DFT results

- K<sub>2</sub>Sr<sub>2</sub>UO<sub>6</sub> in No. 12: r²SCAN nearest neighbours (U–O) 2.08 Å, nearest neighbours (Sr–O) 2.47 Å, nearest neighbours (K–O) 2.76 Å
- barium zinc oxide in No. 166: r²SCAN nearest neighbours (Zn–O) 1.74 Å, nearest neighbours (Ba–O) 2.70 Å
- Sr2HfTe4 in Pbam: r2SCAN+rVV10 nearest neighbours (Hf–Te) 2.85 Å, nearest neighbours (Sr–Te) 3.24 Å
- SnGeSb<sub>2</sub> in No. 166: r2SCAN+rVV10 nearest neighbours (Ge–Sb) 2.90 Å, nearest neighbours (Sn–Sb) 3.03 Å